DFT results

trigonal Co1 H6 Li1 Rb2 (#164) by r2SCAN -> K/G 1.57, longitudinal sound velocity 3.52 km s⁻¹, shear-wave speed cs 2.07 km s⁻¹, mean sound speed 2.29 km s⁻¹, Debye temperature 284 K, κL,min 0.74 W m⁻¹ K⁻¹
orthorhombic N2 O3 Ti3 (#36) by r2SCAN -> K/G 2.23, longitudinal sound velocity 8.96 km s⁻¹, shear-wave speed cs 4.75 km s⁻¹, mean sound speed 5.30 km s⁻¹, Debye temperature 700 K, κL,min 2.0 W m⁻¹ K⁻¹
rhombohedral N1 S3 Se3 Y8 (#166) by r2SCAN (remark: metallic, and in good metals electrons carry most of the heat) -> K/G 1.56, longitudinal sound velocity 5.52 km s⁻¹, shear-wave speed cs 3.24 km s⁻¹, mean sound speed 3.59 km s⁻¹, Debye temperature 376 K, κL,min 0.83 W m⁻¹ K⁻¹
trigonal Ag1 Ga2 Y3 (#164) by r2SCAN (remark: metallic, and in good metals electrons carry most of the heat) -> K/G 2.23, longitudinal sound velocity 4.33 km s⁻¹, shear-wave speed cs 2.29 km s⁻¹, mean sound speed 2.56 km s⁻¹, Debye temperature 267 K, κL,min 0.61 W m⁻¹ K⁻¹